[HSE06 on r2SCAN+rVV10 geometries] monoclinic (P21/c) ZrO2 with Ca on 3.12% of the cation sites and compensating vacancies on 1.56% of the O sites, clamped to the polar phase's (111) plane at +1% biaxial strain, in its own lowest orientation, one quasi-random Zr31CaO63 cell (remark: not checked against measurements): highest occupied electronic level measured from that of the polar Pca2_1 film, with energies lined up at the anions = -0.16 eV, conduction band edge relative to that of the polar Pca21 film, with levels aligned at the anions = -0.07 eV
[r2SCAN] interstitial Cu atom in porous organosilicate glass (SiCOH) with two methyls per three Si atoms, charge state q = -1, electron chemical potential at midgap, average over the cells' most stable sites (remark: not checked against measurements; the glass is a bond-switching model): solution energy relative to bulk Cu = 4.12 eV, incorporation energy relative to an isolated Cu atom = 0.22 eV